compound; case; method; remark; result
clean NiAl(110) slab; "surface Ni atom (bonded to 6 Al and 4 Ni, and to Mg of the adsorbate; 0.1 Å below the adsorbate-free surface's top heavy atom; one of 2 alike) beside intact adsorbed MgCp2, 1.08 nm⁻² coverage"; PBEsol ΔSCF on r²SCAN+rVV10 geometries; "its lab check passed, but had no case like this; partly dissociated, with a bond stretched by over 18%"; "E_B(Ni 2p3/2) (E_F = 0, calibrated to one experimental line) 852.67 eV; ΔBE(Ni 2p3/2) vs. the substrate peak -0.20 eV"
bare Pnma-NiSi(010) (shortest cell edge along b); "surface Ni atom (bonded to 4 Si, and to Cl and W of the adsorbate; 0.3 Å above the adsorbate-free surface's top heavy atom) beside intact adsorbed WOCl4, 0.89 nm⁻² coverage"; RPBE ΔSCF on r²SCAN+rVV10 geometries; "its lab check passed, but had no case like this; the thin slab distorts; the surface is metastable, as it has a lower form; its calibration, in a metal, may not carry over; at best metastable, as a reacted form is lower"; E_B(Ni 2p3/2) (E_F = 0, calibrated to one experimental line) 852.97 eV